DFT results

DD-PBE0 on r2SCAN geometries predicts that an extra Zn atom in amorphous sp²-bonded BN (charge +1, Fermi level at mid-gap, mean over cells' lowest sites) (remark: not checked against measurements; the glass is a bond-switching model; the glass settled further in some cells) has a solution energy relative to an isolated Zn atom of -0.45 eV.
r2SCAN+rVV10 predicts that one HF molecule in amorphous SiO2 with one OH group per six Si atoms (Si36O75H6 model) (at one cell's lowest site, centred 2.55 Å from the nearest atom of the undisturbed glass, closest contact H to O 1.59 Å) (remark: not checked against measurements; the glass is a bond-switching model) has a solution energy E_sol (gas-phase reference, negative = bound) of -0.68 eV and a ΔZPE of dissolution of 0.08 eV.
r2SCAN on r2SCAN+rVV10 geometries predicts that one Cl2 molecule in porous OSG (SiCOH) with CH3/Si = 2/3 (Si27C18O45H54 cell) (at one cell's lowest site, centred 3.2 Å from the nearest atom of the undisturbed glass, closest contact Cl to H 2.79 Å) (remark: not checked against measurements; the glass is a bond-switching model; for the intact gas, which may also react with the glass) has a solution energy E_sol (gas-phase reference, negative = bound) of -0.20 eV.
PBEsol on r2SCAN geometries gives the point defect Zn_Ta in tantalum carbide (TaC) (space group Fm-3m) (rich limits set by the pure elements or spontaneous vacancies, ignoring other compounds) (remark: not checked against measurements) a Zn impurity formation energy in the Ta-rich limit, referenced to bulk Zn of 2.86 eV and a Zn impurity formation energy in the C-rich limit, referenced to bulk Zn of 2.43 eV.
HSE06 on r2SCAN geometries gives amorphous Zr2Al2O7 with one added Li atom (charge +1, Fermi level at mid-gap, mean over cells' lowest sites) (remark: not checked against measurements; a learned potential made the glass) a solution energy relative to an isolated Li atom of -4.01 eV.
r2SCAN on r2SCAN+rVV10 geometries predicts that one N2 molecule in a-SiCN:H with 21 at.% H (modeled as Si46N32C26H28) (at one cell's lowest site, centred 2.36 Å from the nearest atom of the undisturbed glass, closest contact N to H 2.20 Å) (remark: not checked against measurements; the glass is a bond-switching model; for the intact gas, which may also react with the glass) has a solution energy E_sol (gas-phase reference, negative = bound) of 0.01 eV.
rev-vdW-DF2 on r2SCAN+rVV10 geometries predicts that one He atom in non-crystalline HfSiO4 (at one cell's lowest site, centred 3.04 Å from the nearest atom of the undisturbed glass, closest contact He to O 3.04 Å) (remark: not checked against measurements; a learned potential made the glass) has a solution energy E_sol (gas-phase reference, negative = bound) of -0.06 eV.
PBEsol on r2SCAN geometries predicts that the point defect Pt_Si in tantalum disilicide (TaSi2) (space group P6_222) (rich limits set by the pure elements or spontaneous vacancies, ignoring other compounds) (remark: not checked against measurements) has a Pt impurity formation energy in the Ta-rich limit, referenced to bulk Pt of -0.30 eV and a Pt impurity formation energy in the Si-rich limit, referenced to bulk Pt of 0.58 eV.
rev-vdW-DF2 on r2SCAN+rVV10 geometries gives one Xe atom in PSG with a 1:8 P:Si atomic ratio (modeled as Si32P4O74) (at one cell's lowest site, centred 3 Å from the nearest atom of the undisturbed glass, closest contact Xe to O 3.21 Å) (remark: not checked against measurements; the glass is a bond-switching model) a solution energy E_sol (gas-phase reference, negative = bound) of -0.11 eV.
HSE06 on r2SCAN geometries predicts that an extra Li atom in H-free amorphous silicon oxycarbide with 9% C (charge +1, Fermi level at mid-gap, mean over cells' lowest sites) (remark: not checked against measurements; the glass is a bond-switching model) has a solution energy relative to an isolated Li atom of -3.36 eV.
optB86b-vdW on r2SCAN geometries predicts that the point defect Ni_N in tantalum nitride (TaN) (space group P-6m2) (remark: not checked against measurements; may not be converged with the cell's size) has a dissolution energy of Ni with bulk Ni and N2 as reference states of 7.73 eV.
RPBE on rescaled r2SCAN geometries gives C trapped at a vacancy of Ni in Ni3Si (space group Pm-3m) (C next to 5 Ni, including the vacancy's formation, C taken from CH4 with release of H2, removed Ni referred to the pure element) (remark: not checked against measurements) a solution energy without ZPE correction of 3.85 eV and a solution energy including r2SCAN zero-point energy of 3.33 eV.
rev-vdW-DF2 on r2SCAN+rVV10 geometries predicts that one CO molecule in Si28B6P4O75 model of BPSG with three B and two P for every 14 Si (at one cell's lowest site, centred 3.03 Å from the nearest atom of the undisturbed glass, closest contact O to O 2.83 Å) (remark: not checked against measurements; the glass is a bond-switching model) has a solution energy E_sol (gas-phase reference, negative = bound) of -0.22 eV.
RPBE on r2SCAN geometries gives Si on Al's site in RuAl (space group Pm-3m) (remark: not checked against measurements) a solution energy of Si relative to bulk Si and bulk Al of -0.36 eV.
r²SCAN predicts that an extra Rh atom in hydrogenated amorphous silicon nitride (SiN:H) with 20% H (charge +3, Fermi level at mid-gap, mean over cells' lowest sites) (remark: not checked against measurements; the glass is a bond-switching model; the glass settled further in some cells; the guest binds to a flaw of the glass in some cells) has a solution energy with bulk rhodium as the reference state of 6.57 eV and a solution energy relative to an isolated Rh atom of 1.16 eV.
RPBE on rescaled r2SCAN geometries gives the point defect O_i in dinickel silicide (Ni2Si) (space group Pnma) (most stable site, O next to 2 Si and 4 Ni, O taken from H2O with release of H2) (remark: not checked against measurements) a solution energy without ZPE correction of 2.81 eV and a solution energy including r2SCAN zero-point energy of 2.59 eV.